{"compound": "TmPd5As", "space_group": "P4/mmm, #123", "method": "r2SCAN", "volume [A^3/atom]": 17}
{"compound": "TlSe-type TlInS2", "method": "the Wannier-Mott model (on r2SCAN's masses and permittivity)", "remark": "by the Wannier-Mott model", "theoretical Eb of the optical-gap exciton [eV]": 0.07}
{"compound": "CaB4", "space_group": "P4/mbm, #127", "method": "r2SCAN", "incompressibility [GPa]": 149}
{"compound": "AgRh2S4", "space_group": "Fd-3m, #227", "method": "r2SCAN", "heat of formation [eV per atom]": -0.5}
{"compound": "BaInPb", "space_group": "P63/mmc, #194", "method": "r2SCAN", "incompressibility [GPa]": 32}
{"compound": "Ba5Ti4MoO15", "space_group": "Cmmm, #65", "method": "r2SCAN+U", "volume [A^3/atom]": 13}
{"compound": "ScMo2O6", "space_group": "P21/c, #14", "method": "r2SCAN", "heat of formation [eV per atom]": -2.6}
{"compound": "Hg3ZnS4", "space_group": "P-43m", "method": "r2SCAN+rVV10", "modulus of elasticity in shear [GPa]": 17, "Young's modulus [GPa]": 47}
{"compound": "(001)-oriented Nd3Bi7 surface", "space_group": "Immm, #71", "method": "r2SCAN+rVV10", "vacuum work function [eV]": 4.3}
{"compound": "ilmenite-type ZnTiO3", "space_group": "R-3, #148", "method": "r2SCAN+U+rVV10", "theoretical band gap [eV]": 3.6, "experiment": "band gap 3.06 eV"}
{"compound": "Sc5ZrCo4", "space_group": "Cm, #8", "method": "r2SCAN", "heat of formation [eV per atom]": -0.1}
{"compound": "(331)-oriented Dy4NiIn surface", "space_group": "F-43m, #216", "system": "no spin", "method": "r2SCAN", "surface energy γ [J m-2]": 1.2}
{"compound": "CaNbO3", "space_group": "Pnma, #62", "method": "PBEsol", "net magnetic moment μ [μ_B/atom]": 0.0}
{"compound": "(100)-oriented NaTl2ScF6 surface", "space_group": "Fm-3m, #225", "method": "r2SCAN", "surface energy γ [J m-2]": 0.3}
{"compound": "Mn3C", "space_group": "Pnma, #62", "method": "r2SCAN", "remark": "the magnetic order is undecided", "largest atom-resolved magnetic moment [Bohr magnetons]": 2.86, "μ_0M_s [T]": 0.73, "magnitude of the spin polarization at the Fermi level [%]": 18}
{"compound": "Tb2Dy3S6", "space_group": "C2/m, #12", "method": "r2SCAN", "heat of formation [eV per atom]": -2.4}